RPBE//rev-vdW-DF2 run on reaction Hf(CH3O)(MeCp)* → Hf(MeCp)* + CH3O* on Si-terminated HfSi(210) (axes b < c < a) finished: Ea from the adsorbed reactant = 1.55 eV
optB88-vdW//rev-vdW-DF2 run on cyclo[C(CF3)CHC(CF3)OSiHO]* + * → cyclo[C(CF3)CHC(CF3)OSiO]* + H* over Ir(111) (remark: the same calculation in rev-vdW-DF2 missed its lab check; the saddle is mainly another motion than the bond's breaking) finished: Ea from the adsorbed reactant = 0.75 eV
optB88-vdW//rev-vdW-DF2 run on surface reaction Mo((CH3)3CN)2(N(CH3)2)2* -> Mo((CH3)3CN)(N(CH3)2)2* + (CH3)3CN* on CO/Mo(110) at 9.1 CO per nm², periodic surface cell of 1.75 square nanometres (remark: the same calculation in rev-vdW-DF2 missed its lab check on clean surfaces' barriers; the barrier may be far too high, as the path may not begin at the reactant's lowest pose; the layer rearranges into a higher form than its reference, and a lower one may exist; only an estimate, as no saddle converged) finished: Ea from the adsorbed reactant = 3.44 eV, TS energy vs. gas-phase reactant = 2.01 eV
r²SCAN+rVV10//rev-vdW-DF2 run on the reaction SiCl4* → SiCl3* + Cl* on Co/Si-terminated CoSi(100) precovered with 1.9 (EtCp) per nm², 1.56 nm² cell (remark: the same calculation in rev-vdW-DF2 missed its lab check on clean surfaces' barriers; DFT didn't follow the whole path; the slab's lower magnetic state isn't used) finished: Ea from the adsorbed reactant = 0.49 eV